{"formula": "Ga₅AlSe₆", "case": "two-dimensional (2D) nanosheet", "xc": "PBE0@PBE", "calculated energy gap [eV]": 3.39}
{"formula": "ZrMo2S6", "sg": "Cm", "case": "sheet, 1 layer", "xc": "PBE", "calculated energy gap [eV]": 0.00}
{"formula": "YB₆", "sg": "Pm3̄m, No. 221", "xc": "PBE", "calculated energy gap [eV]": 0.00}
{"formula": "ilmenite-type NbLiO₃", "xc": "GW (G0W0 from PBEsol)", "calculated energy gap [eV]": 5.79, "lab value": "NbLiO3 (trigonal, R3c): band gap 4.0 eV"}